DFT results

| Compound | Theory | Remark | Result |
|---|---|---|---|
| amorphous Ge6Te77S17 | r2SCAN+rVV10 | a learned potential made the glass; the alloy has partly unmixed | harmonic heat capacity (500 K) 0.227 J/(g K); harmonic heat capacity (600 K) 0.228 J/(g K) |
| amorphous Al64Sr27Si9 oxide | r2SCAN+rVV10 | a learned potential made the glass; this method failed its lab check; its conductivities tend to be low | Allen-Feldman thermal conductivity (100 K) 0.418 W/(m K); Allen-Feldman thermal conductivity (150 K) 0.593 W/(m K); Allen-Feldman thermal conductivity (200 K) 0.718 W/(m K); Allen-Feldman thermal conductivity (250 K) 0.807 W/(m K); Allen-Feldman thermal conductivity (400 K) 0.955 W/(m K); Allen-Feldman thermal conductivity (500 K) 1.00 W/(m K) |
| melt-quenched amorphous Ta26.8Si2O71.1 | r2SCAN with HSE06's shift | a learned potential made the glass | calculated Tauc gap 4.722 eV; refractive index at 633 nm 2.053 |
| amorphous Hf53Zr47 oxynitride with 25% N | r2SCAN+rVV10 | a learned potential made the glass | mean Born charge (Hf) 4.96 e; mean Born charge (N) -3.29 e; mean Born charge (O) -2.67 e; mean Born charge (Zr) 5.11 e |